DFT results

When Mg4SSe3 (#160) is calculated with HSE06, the calculated direct band gap is 3.69 eV.
We ran HSE06 on O12Sb4Zr3 (#37) and found that its calculated direct band gap is 3.88 eV, its calculated Eg (with SOC) is 3.83 eV, its ρ is 5.41 g/cc and its decomposition energy (negative if stable) is 118 meV/atom.